monoclinic H$_{3}$CuZnO$_{3}$Cl [No. 11], neutral H self-interstitial (H$_\text{i}$), 36-atom cell by PBEsol+SOC → total spin magnetic moment of the cell 2.99 μB, maximum atom-resolved spin moment 0.575 μB, maximum absolute local orbital moment 0.052 μB
Al6PAs3Sb2 [P3m1], neutral Al vacancy (site 6 of 6), 48-atom cell by LDA (remark: doubtful) → total spin magnetic moment of the cell 0.104 μB, maximum atom-resolved spin moment 0.009 μB
Co3CuAu5In6 [Cm], far pair by GGA-PBEsol (remark: doubtful) → total spin magnetic moment of the cell 4.98 μB
kagome-staircase V$_{2}$Ni$_{3}$O$_{8}$, Zn on the vanadium site (Zn$_\text{V}$), 1 in 4 by vdW-DF-cx → total spin magnetic moment of the cell 9.014 μB, maximum atom-resolved spin moment 1.407 μB
Mo4ReS5Se5 [P1], As substituting for Se (site 4 of 5), 1 in 10 by HISS (remark: doubtful: the cells may differ in a second way, such as a distortion that only some of them made, so their differences needn't come from the stated change) → total spin magnetic moment of the cell 1 μB, maximum atom-resolved spin moment 0.484 μB
cubic NiRh$_{3}$ [No. 221], Pt on the Ni site (PtNi), 1 in 8 by HSE (remark: doubtful) → total spin magnetic moment of the cell 26.19 μB
chalcopyrite SnZnAs$_{2}$, Mo on the Sn site (MoSn), 1 in 8 by r²SCAN+rVV10 → total spin magnetic moment of the cell 2 μB, maximum atom-resolved spin moment 1.432 μB
B6P5As [Cm], neutral P vacancy (site 4 of 5), 24-atom cell by mBEEF → total spin magnetic moment of the cell 0.999 μB, maximum atom-resolved spin moment 0.338 μB
Ba2CrO3F [P4/nmm], neutral Ba vacancy (next to 5 F and 4 O), 28-atom cell by r²SCAN+rVV10 → total spin magnetic moment of the cell 10 μB, maximum atom-resolved spin moment 2.334 μB
orthorhombic Li$_{2}$CsSb [No. 59], Sn on the Sb site (SnSb), 1 in 8 by GGA-PBEsol (remark: doubtful) → total spin magnetic moment of the cell 0.500 μB, maximum atom-resolved spin moment 0.116 μB
rhombohedral AlCrF$_{6}$ [No. 148], neutral Cu at an interstitial site (Cu$_\text{i}$), 32-atom cell by r²SCAN → total spin magnetic moment of the cell 13 μB, maximum atom-resolved spin moment 2.785 μB
monoclinic Sn$_{2}$CdMg$_{3}$O$_{6}$ [No. 6], neutral O vacancy (VO) (site 4 of 6), 24-atom cell by MS1 → total spin magnetic moment of the cell 0.000 μB, maximum atom-resolved spin moment 0.000 μB
Ga$_{2}$ZnO$_{4}$ spinel, Au on the Ga site (AuGa), 12.5% Au by r²SCAN (remark: doubtful: two programs disagree under PBEsol) → total spin magnetic moment of the cell 2 μB, maximum atom-resolved spin moment 0.884 μB
orthorhombic PbUO$_{4}$ [No. 57], Ga on the Pb site (GaPb), 1 in 4 by r²SCAN → total spin magnetic moment of the cell 1 μB, maximum atom-resolved spin moment 0.425 μB
tetragonal Al$_{4}$CN$_{2}$O [No. 121], neutral C vacancy (VC), 40-atom cell by mBEEF → total spin magnetic moment of the cell 2 μB, maximum atom-resolved spin moment 0.083 μB
rhombohedral Cs$_{4}$SSe [No. 166], I on the S site (IS), 1 in 4 by TASK (remark: doubtful) → total spin magnetic moment of the cell 0.994 μB
Sn5Si7 [Pmm2], neutral Si vacancy (site 4 of 7), 24-atom cell by rSCAN → total spin magnetic moment of the cell 0.094 μB, maximum atom-resolved spin moment 0.021 μB
monoclinic TaKO$_{3}$ [No. 12], Ge on the Ta site (GeTa), 1 in 6 by optB88-vdW → total spin magnetic moment of the cell 1 μB, maximum atom-resolved spin moment 0.688 μB
monoclinic ZnFr$_{2}$Te$_{2}$ [No. 15], neutral H at an interstitial site (H$_\text{i}$), 30-atom cell by HLE16 → total spin magnetic moment of the cell 1 μB
trigonal SnMo$_{3}$S$_{5}$Se$_{3}$ [No. 156], neutral Sn on the S site (SnS) (site 1 of 5), 36-atom cell by LDA → total spin magnetic moment of the cell 0.000 μB, maximum atom-resolved spin moment 0.000 μB
orthorhombic Na$_{2}$CsAs [No. 59], neutral As vacancy (VAs), 32-atom cell by LDA (remark: doubtful) → total spin magnetic moment of the cell 0.000 μB, maximum atom-resolved spin moment 0.000 μB
GeSi11 [R3], neutral Si vacancy (site 3 of 7), 48-atom cell by r²SCAN → total spin magnetic moment of the cell 2 μB, maximum atom-resolved spin moment 0.262 μB
monoclinic Zn$_{3}$Cd$_{2}$Mg$_{3}$O$_{8}$ [No. 6], neutral Mg vacancy (VMg) (site 3 of 3), 32-atom cell by HLE16 → total spin magnetic moment of the cell 2 μB, maximum atom-resolved spin moment 0.595 μB
CuCNS [P63mc], Fe substituting for Cu, 1 in 8 by GGA-PBEsol → total spin magnetic moment of the cell 3 μB, maximum atom-resolved spin moment 2.478 μB